Computed values

- pyrite-type TiO2: HSE06 calculated Eg 2.93 eV [measured: TiO2 (phase not stated): band gap 3.0 eV (bulk)]
- InBiO3 (R-3), 2 GPa: SCAN calculated Eg 2.08 eV
- Ti2PtPd (P4/mmm): optB86b-vdW DOS near EF (about ±0.2 eV) 1.128 states/eV per atom, ⟨vF⟩ 3.744 10⁵ m/s
- Ag2CdVTe4 (I-42m), uniaxial strain ε = -1.5% along [001]: N12 average volume per atom 30.9 A^3/atom